compound & case & theory & remark & stable charge state for E$_F$ at the electrode Fermi level [e] & electron transfer to the electrode from the defect (QTAIM/Bader), number of electrons & shortest distance across the vacancy, Hf-Hf [Å] \\
\hline
O vacancy in monoclinic HfO$_2$(010) stack with TiN(001) electrodes and 7.5 extra O per nm² & in m-HfO$_2$, 9.7 Å from the outermost atomic plane of the electrode at interface 2, coordinated by 4 Hf, 9.4×10¹³ cm⁻² & HSE06 & one site in one model; another charge is nearly as low & 1 & 0.38 & 3.54 \\